tetragonal MgAu5Te (P4/mmm)
functional: r²SCAN
Drude plasma energy ħΩ_p: 6.47 eV
rms band velocity at the Fermi level: 9.34 ×10⁵ m/s
ρλ: 12.1 ×10⁻¹⁶ Ω m²
lowest Drude plasma frequency: 6.11 eV
maximum plasma frequency: 7.14 eV
best-axis ρλ: 10.4 ×10⁻¹⁶ Ω m²